Q: What does r2SCAN give for the (100) surface of ordered Cd₀.₅Zn₀.₅S (space group Pmn2₁, No. 31) (5.9 Å film)?
A: The E_vac − E_VBM is 6.33 eV.

Task: estimate the HSE06 result for the (100) surface of Sb5Se5S2 (space group C2/m) (13.1 Å film).
Answer: density of states within about 0.2 eV of the Fermi energy 0.160 states/eV per atom

Task: estimate the HSE06 result for a (100) surface slab of Fr₄OCl₂ (about 14 Å thick (on the ordered crystal's own axes), with Rb for the outermost Fr).
Answer: electron affinity χ 1.38 eV

Task: estimate the LDA result for Mo₃As (space group Pm3̄n, No. 223).
Answer: volume per atom 14.5 Å3/atom

Q: What does PBEsol give for Nb(La) in rhombohedral lanthanum aluminium oxide (1 in 8)?
A: The cell length a is 5.343 Å, the c-axis lattice parameter is 13.05 Å and the ΔV/V (per-atom volumes) is -0.326 %.

Q: What does r2SCAN-L give for Sr₂Pt₄PdGa₃ (space group P4̄m2, No. 115)?
A: The density of states within about 0.4 eV of the Fermi energy is 0.436 states/eV per atom.

Q: What does PBEsol give for hcp metallic silver (space group P6₃/mmc, No. 194)?
A: The density of states within about 0.4 eV of the Fermi energy is 0.297 states/eV per atom.

Task: estimate the HISS result for FePt₂Ni (space group I4̄m2, No. 119).
Answer: density of states within about 0.2 eV of the Fermi energy 0.276 states/eV per atom, spin polarization around the Fermi energy -22.26 % and largest atomic spin magnetic moment 3.740 μB